## alpha-GaN, point defect Co_i, charge +1, spin 1, about C3v symmetry, nucleus: N with 4 Ga at 1.94 to 2.06 Å and 1 Co at 2.13 Å, 2.13 Å from the atom with the most spin, mean of 3 alike
HSE06 hybrid DFT results
principal ¹⁴N hyperfine value (smallest in size): 4.97 MHz
principal ¹⁴N hyperfine value (middle in size): 5.23 MHz
principal ¹⁴N hyperfine value (largest in size): 7.70 MHz
core-polarization part of the isotropic ¹⁴N hyperfine coupling: -0.09 MHz

## β-Si3N4, (H_i–Si_N) defect complex, charge +1, spin 1/2, on the N site with 3 Si at a mean 1.74 Å, about Cs symmetry, nucleus: N with 3 Si at 1.68 to 1.73 Å, 3.12 Å from the atom with the most spin
HSE06 hybrid DFT results
remark: this charge is never the stable one
principal ¹⁴N hyperfine value (smallest in size): 12.6 MHz
principal ¹⁴N hyperfine value (middle in size): 12.8 MHz
principal ¹⁴N hyperfine value (largest in size): 19.1 MHz
core-polarization part of the isotropic ¹⁴N hyperfine coupling: -1.69 MHz

## wurtzite AlN, point defect P_Al, charge -3, spin 1/2, about C1 symmetry, nucleus: N with 3 Al at 1.79 to 1.80 Å, 2.65 Å from the atom with the most spin
HSE06 hybrid DFT results
remark: this charge is never the stable one
principal ¹⁴N hyperfine value (smallest in size): 26.9 MHz
principal ¹⁴N hyperfine value (middle in size): 27.0 MHz
principal ¹⁴N hyperfine value (largest in size): 47.3 MHz
core-polarization part of the isotropic ¹⁴N hyperfine coupling: -6.33 MHz

## sinoite (Si2N2O), (H_i–Vac_Si) defect complex, charge -2, spin 1/2, about C1 symmetry, nucleus: N with 2 Si at 1.62 to 1.63 Å, 3.09 Å from the atom with the most spin
HSE06 hybrid DFT results
principal ¹⁴N hyperfine value (smallest in size): 9.43 MHz
principal ¹⁴N hyperfine value (middle in size): 9.51 MHz
principal ¹⁴N hyperfine value (largest in size): 15.7 MHz
core-polarization part of the isotropic ¹⁴N hyperfine coupling: -1.79 MHz

## h-BN (P63/mmc), vacancy of B, at the measured lattice, charge -2, spin 1/2, about Cs symmetry, nucleus: N with 3 B at 1.43 to 1.61 Å, part of the defect, 2.97 Å from the atom with the most spin
HSE06 hybrid DFT results
principal ¹⁴N hyperfine value (smallest in size): -0.72 MHz
principal ¹⁴N hyperfine value (middle in size): -0.92 MHz
principal ¹⁴N hyperfine value (largest in size): -1.19 MHz
core-polarization part of the isotropic ¹⁴N hyperfine coupling: -0.01 MHz